Within RPBE, SnCSi6 (Pm) (remark: doubtful: it includes the strain energy of another functional's geometry) is found to have a ΔH_mix relative to SnSi3 (P21/m) and CSi3 (P21/m) of -238.2 meV/atom.